First-principles data

Task: estimate the r2SCAN result for the (100) surface of ZrTaSi (P4/nmm) (9.5 Å film).
Answer: surface energy 2.6 J/m2

Q: What does PET-OMAD-S (machine-learned potential) give for a (010)-oriented IrTi₂Si₂ surface (No. 12) (thickness t = 3.9 Å)?
A: The surface energy is 2.3 J/m2.

Task: estimate the r²SCAN+SOC result for a (001)-oriented SnTi₂ surface (No. 139) (thickness t = 18.0 Å).
Answer: surface energy 2.8 J/m2

Task: estimate the BEEF-vdW result for the (010) surface of Y6C2N (C2/m) (3.5 Å film) (remark: doubtful: it includes the strain energy of another functional's geometry).
Answer: surface energy 1.1 J/m2

Task: estimate the r2SCAN result for a (110)-oriented Sn₂Ag₄La₃Ge₂ surface (No. 12) (thickness t = 6.5 Å).
Answer: surface energy 1.0 J/m2

Task: estimate the PBEsol result for a (001)-oriented GaAgCa₂N surface (No. 11) (thickness t = 22.1 Å).
Answer: surface energy 0.6 J/m2

Task: estimate the Stillinger-Weber (force field) result for a (100)-oriented ZnCdS₂ surface (No. 33) (thickness t = 10.2 Å).
Answer: surface energy 0.9 J/m2

Task: estimate the optPBE-vdW result for a (101̄1)-oriented manganese surface (No. 166) (thickness t = 10.6 Å) (remark: doubtful: it includes the strain energy of another functional's geometry).
Answer: surface energy 2.8 J/m2

Task: estimate the HISS result for a (110)-oriented Zn₄Ru surface (No. 87) (thickness t = 4.4 Å) (remark: doubtful: it includes the strain energy of another functional's geometry).
Answer: surface energy 1.1 J/m2

Task: estimate the PET-OMat-S (machine-learned potential) result for a (100)-oriented HgPtCs₂Br₆ surface (No. 139) (thickness t = 3.9 Å).
Answer: surface energy 0.1 J/m2

Q: What does HSE06 give for a (010)-oriented Al₃CuRu₂ surface (No. 65) (thickness t = 6.2 Å) (remark: doubtful: it includes the strain energy of another functional's geometry)?
A: The surface energy is 2.3 J/m2.

Task: estimate the PET-OMAD-S (machine-learned potential) result for the (10-10) surface of Sr6RhGa2 (P-62m) (7.6 Å film).
Answer: surface energy 0.4 J/m2

Task: estimate the rMS-RPBEl result for the (100) surface of BaCrO4 (Pnma) (13.5 Å film) (remark: doubtful: it includes the strain energy of another functional's geometry).
Answer: surface energy 0.3 J/m2

Q: What does LDA give for the (010) surface of MgCdS2 (Cm) (4.1 Å film) (remark: doubtful: it includes the strain energy of another functional's geometry)?
A: The surface energy is 0.6 J/m2.

Q: What does PBEsol+SOC give for a (110)-oriented IrNdP surface (No. 109) (thickness t = 4.3 Å)?
A: The surface energy is 1.3 J/m2.

Q: What does PET-OMat-S (machine-learned potential) give for the (11-20) surface of RbTmO2 (R-3m) (3.4 Å film)?
A: The surface energy is 0.7 J/m2.

Task: estimate the HSE03 result for a (001)-oriented barium bismuth oxyborate surface (No. 12) (thickness t = 12.8 Å) (remark: doubtful: it includes the strain energy of another functional's geometry).
Answer: surface energy 0.2 J/m2

Task: estimate the r²SCAN+SOC result for a (112̄0)-oriented In₃Ti₂Hf₃ surface (No. 193) (thickness t = 8.2 Å) (remark: doubtful: it includes the strain energy of another functional's geometry).
Answer: surface energy 1.8 J/m2

Task: estimate the HSE06 result for a (001)-oriented bct tin surface (No. 139) (thickness t = 6.7 Å) (remark: doubtful: it includes the strain energy of another functional's geometry).
Answer: surface energy 0.2 J/m2
As measured, Sn (I41/amd) has a mean surface energy of 0.685 J/m² (solid-vapour, at the melting point).

Task: estimate the r2SCAN result for the (110) surface of ZrNi2Sn (Fm-3m) (4.4 Å film).
Answer: surface energy 1.6 J/m2

Task: estimate the r2SCAN result for the (100) surface of Hf2Ta3VC6 (C2/m) (4.7 Å film).
Answer: surface energy 3.8 J/m2

Task: estimate the optB88-vdW result for a (001)-oriented CuRhCa₃ surface (No. 59) (thickness t = 12.9 Å) (remark: doubtful: it includes the strain energy of another functional's geometry).
Answer: surface energy 0.7 J/m2

Task: estimate the HSE06 result for the (010) surface of CaNbBi2O8 (Cmmm) (7.1 Å film) (remark: doubtful: it includes the strain energy of another functional's geometry).
Answer: surface energy 0.4 J/m2

Task: estimate the optB88-vdW result for a (112̄0)-oriented BiLa₂Te surface (No. 166) (thickness t = 6.9 Å) (remark: doubtful: it includes the strain energy of another functional's geometry).
Answer: surface energy 0.9 J/m2